Calculated properties

tetragonal rutile SnO2, Sn vacancy, total spin moment of 0 μB in the 0 charge state and 1 μB in the -1 charge state, with a metastable structure in the 0 charge state by DD-r2SCAN (remark: the same atoms are lower as another defect; a lower electronic state was found; from an extrapolated curve; such values missed their lab check) → relaxation energy (charge -1, from the geometry of charge 0) 4.49 eV
(2×1)-reconstructed Si(100) surface with each dimer atom capped by a single H, band of the bend of SiH bonded to three Si (8 modes per cell) at the reacting site after the step Si-H* + MoOCl4 → Si-MoOCl3* + HCl, 1.2 nm² surface cell by rev-vdW-DF2 (remark: not checked against measurements; the product may have lower forms) → infrared intensity (per cell, field normal to the surface) 0.4 km/mol
RhAl (Pm-3m), vacancy-mediated Mg diffusion, substituting for Rh, as a complex with a vacant Rh site by r2SCAN (remark: not checked against measurements; an upper bound; activation energies built on it missed their lab check) → migration barrier (in all three dimensions) 3.76 eV, top of the highest hop in which the guest moves (above the lowest guest-vacancy pair) 1.61 eV
amorphous In-Ga-Zn oxide (In:Ga:Zn = 1:4:1), O atom (bonded to 1 Ga and 3 Zn; to 1 Ga and 2 Zn without the defect; 2.59 Å from the defect) at an O vacancy holding two H (charge 0; as two H on metals; the missing O was bonded to 1 In, 1 Ga and 1 Zn; nearest metals Zn at 2.1 Å, Ga at 2.2 Å, In at 2.6 Å, Ga at 2.8 Å and Zn at 3.1 Å) by r2SCAN (remark: such values missed their lab check; a learned potential made the glass) → quadrupole coupling C_Q of ¹⁷O -2.47 MHz, field-gradient asymmetry η 0.31
Nb (Im-3m), Cu on Nb's site at the 1/2⟨111⟩ screw dislocation, Burgers vector 1/2⟨111⟩, line along ⟨111⟩, one defect per 8.5 Å of line by PBEsol (remark: the same calculation in r2SCAN missed its lab check in other metals) → binding energy to the dislocation (positive if they attract) 0.09 eV
the aqueous cleavage of the Si-O bond of Si(NH2)(OH)2-OSiH3 (a cluster model of silicon oxynitride) by water (helped by NH3), 3 further explicit waters, etchant at 1 mol/L, an alternative to the lowest path found, associative path by r2SCAN-D4/SMD//B3LYP-D4 (remark: this method missed its lab check) → Gibbs energy barrier at 25 °C (largest rise from the reactants or any minimum reached first) 54.6 kJ/mol
wurtzite CdS (P63mc), substitutional Au on the Cd site by DD-RSH-CAM (remark: a lower state may be missing; this method missed its lab check on levels) → zero phonon line (electron capture at charge 0) 1.58 eV, relaxation energy (electron capture at charge 0) 0.38 eV, mean phonon energy (electron capture at charge 0) 29 meV, classical barrier to nonradiative capture (electron capture at charge 0) 0.96 eV, emission peak if radiative (electron capture at charge 0) 1.20 eV, emission width at 300 K (electron capture at charge 0) 0.35 eV
exchange reaction WH3Cl2(g) + BH3(g) → WH4Cl(g) + BH2Cl(g) by PW6B95-D3(BJ)//ωB97X-D3(BJ) (remark: not checked against measurements; strong spin-orbit coupling is left out) → reaction enthalpy at 298 K 54.0 kJ/mol
Ta (P42/mnm), Li interstitial defect by r2SCAN (remark: not checked against measurements) → solution energy (against bulk Li) 3.05 eV
reaction Ni(EtCp)2* → Ni(cyclo[C(CHCH3)CHCHCHCH])(EtCp)* + H* on Ni/Si-terminated NiSi(111) precovered with 7.8 Ni per nm², supercell area of 1.54 nm² by harmonic transition-state theory on RPBE//rev-vdW-DF2 (remark: an adsorbate's ring lies on the surface, and has nearly left its metal; may be too fast, as any rise to the separated fragments isn't counted) → log10 of the forward rate constant in s⁻¹ (200 °C) 9.8, log10 of the forward rate constant in s⁻¹ (300 °C) 10.5, log10 of the forward rate constant in s⁻¹ (400 °C) 11.0
N dangling bond bonded to three Al in the Al2O3/Al0.25Ga0.75N(0001) interfacial region, 1.1 Å into the Al0.25Ga0.75N from interface 2, the N face, (000-1), of Al0.25Ga0.75N against Al2O3, total charge 0, reaction: N-H → bare N + H on a nearby anion by r2SCAN + harmonic transition-state theory (remark: one path at one site in one model; only H's modes are counted; no tunnelling; not checked against measurements) → kinetic isotope effect on the forward rate, hydrogen over deuterium (at 125 °C) 3.9, kinetic isotope effect on the forward rate, hydrogen over deuterium (at 400 °C) 2.4, kinetic isotope effect on the reverse rate, hydrogen over deuterium (at 125 °C) 3.8, kinetic isotope effect on the reverse rate, hydrogen over deuterium (at 400 °C) 2.4
combined attack of HF(aq) and H3O⁺(aq) that cleaves the Si–N bond in silicon nitride modeled as the cluster Si(NHSiH3)2(NH2)-NH2, associative route in 1 M pre-associated etchant with 3 extra explicit solvent waters by r2SCAN-D4/SMD//B3LYP-D4 (remark: this method missed its lab check; rough, as its top isn't a saddle; ωB97M-V's Si-N barriers are far below those from measured etch rates) → Gibbs energy barrier at 25 °C (largest rise from the reactants or any minimum reached first) 38.0 kJ/mol, log10 of the Eyring rate per bond in s⁻¹ (25 °C, 1 mol/L of preassociated etchant) 6.1
gaseous SiS, name: silicon monosulfide by binary-encounter-Bethe (BEB) theory on G0W0 levels//ωB97X-D3(BJ) (remark: this method missed its lab check) → peak total electron-impact ionization cross section 7.69 Å²
hydroxylated bixbyite In2O3(111) (3.4 bridging OH nm⁻²), reaction OH* + phenol → OPh* + H2O (surface group's replacement), 1.78 nm² supercell by r2SCAN+rVV10 (remark: the product isn't quite the equation's) → length of the new In-O bond in the product 2.34 Å
TiSi (Pnma), free-standing 1.45 nm thick (010) film, 8 atomic layers by RPBE on rescaled r2SCAN geometries → density of states at the Fermi level 0.473 states/(eV atom)
regular Si-O bond adjacent to the HfO2/Si(001) interface, 0.4 Å into the Si from interface 1, the upper (001) face of Si against HfO2, total charge 0, reaction: among the atoms of Si-O + HF, a step that breaks Si-O, Hf-O, O-Hf, O-H, Hf-F, Hf-O, O-Hf, Hf-O and Hf-F and forms Si-F, O-H, O-Hf, O-Hf, Hf-O, Hf-O and O-Hf by RPBE (remark: one path at one site in one model; a more direct path may be much lower; may include a change elsewhere in the stack; not checked against measurements) → forward barrier 2.16 eV, reverse barrier 0.22 eV
clean Rh(111), ordered monolayer of C6H6O (R-OH → RO* + ½ H2, R = phenyl) by optB88-vdW on rev-vdW-DF2 geometries (remark: not checked against measurements; a small difference, which magnifies errors; at one density or more, a ring has leant over, and binds through its carbons) → reaction energy per added molecule (on going from 3.22 to 4.02 per nm², negative if favourable) -2.4 eV, reaction energy per added molecule (on going from 4.02 to 4.60 per nm², negative if favourable) 2.9 eV
C (Fd-3m), Ag on C's site, net spin 1 μB at charge +2 and 2 μB at charge +1 by DD-r2SCAN (remark: the spin is unsure) → mass-weighted displacement ΔQ between the charge states (+2/+1) 1.20 amu^½ Å, largest displacement of an atom between the charge states (+2/+1) 0.10 Å
zinc blende SiC, substitutional Y on the Si site, zero net charge, N↑ − N↓ = 1 by HSE06 (partly with r2SCAN force constants) + T-matrix (remark: not checked against measurements; leaves out scattering by the defect's spin or reorientation; from a small supercell, whose images affect the defect strongly) → lowest resonant phonon-scattering frequency (sharp or broad, from the scattering phase shifts) 3.5 THz
dissociation step *Ir(CH2CHCH2)(CO)3 → *Ir(CH2CHCH2)(CO)2 + *CO on the (100) facet of Ir by optB88-vdW//rev-vdW-DF2 (remark: the same calculation in rev-vdW-DF2 missed its lab check; it probably has a faster way to split) → activation barrier from the adsorbed reactant 0.07 eV, energy of the transition state relative to the gas-phase reactant -4.93 eV
wurtzite-phase Al0.67Sc0.33N(0001) layer between two platinum (111) contacts held at the same potential, 8 cation planes thick, ordered alloy with zigzag chains of the rarer cation, fcc Pt strained to fit the film, abrupt single-domain model, polarized from bottom to top, with one added N atom in the top electrode, one per 55 Å², neutral cell, planes counted from the interface that the polarization points away from by r2SCAN+rVV10 (remark: not checked against measurements) → density of states at the Fermi level in cation plane 7 0.0056 per eV per cation, density of states at the Fermi level in cation plane 8 0.016 per eV per cation
amorphous Ga-Zn mixed oxide with a molar Ga-to-Zn ratio of 5:1, O atom (bonded to 3 Ga; 2.49 Å from the defect) at an O vacancy with one H 4.0 Å away (charge +1; as H on metal; the missing O was bonded to 3 Ga; the metals nearest to the vacant site are Ga at 1.7 Å, Ga at 2.1 Å, Ga at 2.4 Å, Ga at 3.0 Å and Ga at 3.4 Å) by r2SCAN (remark: such values missed their lab check; a learned potential made the glass; includes a lasting rearrangement of the glass) → quadrupole coupling C_Q of ¹⁷O 3.63 MHz, field-gradient asymmetry η 0.40
gaseous SiH3OO, name: silylperoxyl radical by binary-encounter-Bethe (BEB) theory on G0W0 levels//ωB97X-D3(BJ) (remark: not checked against measurements) → total electron-impact ionization cross section at 12 eV 0.0630 Å², total electron-impact ionization cross section at 15 eV 0.573 Å², total electron-impact ionization cross section at 20 eV 2.03 Å², total electron-impact ionization cross section at 30 eV 4.41 Å², total electron-impact ionization cross section at 50 eV 6.47 Å², total electron-impact ionization cross section at 70 eV 7.03 Å²
aq. reaction producing NH3 + AlBr(OH)2(H2O) from HBr + Al(OH)2(NH2)(H2O), un-ionized molecules at 1 M in pure water, without explicit solvation by ωB97M-V/C-PCM//B3LYP-D4 (remark: checked against only a few measurements) → Gibbs energy of reaction at 25 °C -8.4 kJ/mol